Computed values

| Crystal | System | Theory | Remark | Result |
|---|---|---|---|---|
| amorphous SiO₂ with 4.1 OH/nm² | reaction O-H* + Ru(acac)2(CO)2 → O-Ru(acac)(CO)2* + Hacac (Ru(acac)2(CO)2 = bis(acetylacetonato)dicarbonylruthenium) at a full inhibitor layer of acetic acid (bound by AcOH + OH* → C2H3O2* + H2O; 3.4 per nm²), cell footprint 1.45 nm² | HSE06-D3(BJ)//r2SCAN+rVV10 | not checked against measurements; from a constrained structure, not a true saddle; one patch of a glass that a learned potential made; other bonds change too; the slab has a lower form | TS energy relative to separated reactants 1.39 eV; increase in TS energy caused by the inhibitor, relative to the uninhibited surface, each at its best site 1.79 eV |
| bare C54-TiSi2(001) | reaction Mo(cht)(CO)3 → Mo(cht)(CO)2* + CO* (Mo(cht)(CO)3 = tricarbonyl(cycloheptatriene)molybdenum), 1.57 nm² cell | optB88-vdW//r2SCAN+rVV10 | r2SCAN+rVV10 missed its lab check on barriers; a structure isn't fully relaxed; its electronic state is in doubt; other bonds change too; the slab has a lower form | TS energy relative to separated reactants -2.71 eV |
| amorphous Al₂O₃ with 7.2 OH/nm² | reaction MoCl5 → MoCl4* + Cl* at a full inhibitor layer of methanesulfonic acid (bound by MeSO3H + OH* → CH3SO3* + H2O; 3.6 per nm²), cell footprint 1.11 nm² | r2SCAN+rVV10 | not checked against measurements; one patch of a glass that a learned potential made; the slab has a lower form | TS energy relative to separated reactants 1.53 eV; ΔE‡ (from the adsorbed state) 2.68 eV; increase in TS energy caused by the inhibitor, relative to the uninhibited surface, each at its best site 3.29 eV |
| clean (0001) facet of Ru | reaction [C4H7O]* + Ru(chd)(CO)3 → [C4H7O]Ru(chd)(CO)2* + CO (Ru(chd)(CO)3 = tricarbonyl(1,3-cyclohexadiene)ruthenium) at a full inhibitor layer of butanal (bound by butanal → C4H7O* + ½ H2; 3.8 per nm²), less one molecule per cell,, cell footprint 1.57 nm² | r2SCAN+rVV10 | not checked against measurements; the top may be a constrained point on the way into the layer | TS energy relative to separated reactants -0.09 eV |
| amorphous Si₃N₄ with 4.3 NH₂ and 4.3 NH per 100 Å² of surface | reaction N-H* + HfCp(OMe)3 → N-Hf(C5H5)(OMe)2* + MeOH (HfCp(OMe)3 = (cyclopentadienyl)trimethoxohafnium) at a full inhibitor layer of acetylacetone (enol) (bound by Hacac + NH2* → C5H7O2* + NH3; 3.4 per nm²), less one molecule per cell,, cell footprint 1.16 nm² | optB88-vdW//r2SCAN+rVV10 | not checked against measurements; its edge-sharing tetrahedra may be unusually reactive; one patch of a glass that a learned potential made; the slab has a lower form | TS energy relative to separated reactants 0.76 eV; ΔE‡ (from the adsorbed state) 1.74 eV; increase in TS energy caused by the inhibitor, relative to the uninhibited surface, each at its best site 1.39 eV; reaction energy to the adsorbed products, relative to the separated reactants 0.38 eV; reaction energy from the separated reactants to the separated products 0.68 eV |
| bare W(110) | reaction HfCl4 → HfCl3* + Cl* at a full inhibitor layer of butanethiol (bound by BuSH → C4H9* + S* + ½ H2; 2.7 per nm²), less one molecule per cell,, 1.48 nm² cell | optB88-vdW//r2SCAN+rVV10 | not checked against measurements; an unconfirmed saddle | TS energy relative to separated reactants -2.08 eV; increase in TS energy caused by the inhibitor, relative to the uninhibited surface, each at its best site 0.36 eV |
| amorphous Ta₂O₅ with 4.7 OH/nm² | reaction Ru(tmm)(CO)3 → Ru(tmm)(CO)2* + CO (Ru(tmm)(CO)3 = tricarbonyl(trimethylenemethane)ruthenium) at a full inhibitor layer of trimethoxy(propyl)silane (bound by Si(nPr)(OMe)3 + H* → SiC5H13O2* + CH4O; 1.6 per nm²), cell footprint 1.27 nm² | optB88-vdW//r2SCAN+rVV10 | not checked against measurements; an unconfirmed saddle; one patch of a glass that a learned potential made; the slab has a lower form | TS energy relative to separated reactants 0.73 eV; ΔE‡ (from the adsorbed state) 1.62 eV; increase in TS energy caused by the inhibitor, relative to the uninhibited surface, each at its best site 0.18 eV |
| amorphous InGaZnO₄ with 6.9 OH/nm² | reaction HfCl4 → HfCl3* + Cl* at a full inhibitor layer of (dimethylamino)trimethylsilane (bound by SiMe3(NMe2) + H* → SiC3H9* + C2H7N; 3.4 per nm²), less one molecule per cell,, cell footprint 1.16 nm² | r2SCAN+rVV10 | not checked against measurements; from a constrained structure, not a true saddle; one patch of a glass that a learned potential made; the slab has a lower form; the top may be a constrained point on the way into the layer | TS energy relative to separated reactants -0.46 eV; increase in TS energy caused by the inhibitor, relative to the uninhibited surface, each at its best site 1.38 eV |